{"compound": "hexagonal bismuth tellurium chloride", "space_group": "#186", "system": "2D sheet, N = 3 layers", "method": "rev-vdW-DF2", "cleavage energy [J/m2]": 0.4}